lanthanum manganese antimonide (LaMnSb2) in P4/nmm, neutral Mn vacancy by r²SCAN -> net magnetic moment of the vacancy supercell relative to the pristine supercell 3.48 μ_B
Ag6BiO8(CO3) in Cc, neutral O vacancy by r²SCAN -> net magnetic moment of the vacancy supercell relative to the pristine supercell -1.77 μ_B
Cd7(BO3)4 in P21/c, neutral Cd vacancy by r²SCAN -> net magnetic moment of the vacancy supercell relative to the pristine supercell 0.00 μ_B
MgScHfN3 in C2/m, neutral N vacancy by r²SCAN -> net magnetic moment of the vacancy supercell relative to the pristine supercell 0.00 μ_B